Calculated properties

Within PBE0-D3(BJ)//ωB97X-D3(BJ), the gas-phase dissociative electron attachment e⁻ + SiMe(CF3) → SiMe⁻ + CF3 (remark: not checked against measurements) is found to have a thermochemical threshold energy at 0 K of 2.04 eV.
the second transition state in the aqueous cleavage of the Si-Si bond of Si(SiH3)F2-SiH3 (a cluster model of silicon) by HCl (3 further explicit waters, etchant at 1 mol/L, its parts already together, associative path; at this point: Si-Si breaks and 2 H transfers) was studied in ωB97M-V/SMD//B3LYP-D4, where its Si-Si Wiberg bond order (bond to the leaving group) equals 0.07, its intrinsic atomic orbital charge on the central Si equals 1.40 e and its intrinsic atomic orbital charge on the leaving Si equals -0.25 e.
Within HSE06 on r2SCAN geometries, an O atom (neighbours Ga at 1.85 Å (which has 4 O), Ga at 1.86 Å (3 O), In at 2.15 Å (5 O); 3.1 Å from the defect) at an O vacancy holding one H (charge 0; as H on metal; the missing O was bonded to 3 Ga; nearest metals Ga at 1.7 Å, Ga at 2.0 Å, Ga at 2.1 Å, Ga at 3.4 Å and Ga at 3.6 Å) in amorphous In-Ga-Zn oxide (In:Ga:Zn = 1:3:2) (remark: a learned potential made the glass; this form is never the stable one in HSE06) is found to have a net s spin on the atom (in its PAW sphere) of 0.008 electrons and a net p spin on the atom (in its PAW sphere) of 0.106 electrons.
Within PBE0-D3(BJ), the gas-phase reaction SiBr4 → SiBr3 + Br is found to have a reaction enthalpy at 298 K of 355.2 kJ/mol and a reaction entropy at 298 K and 1 bar of 154 J/(mol K).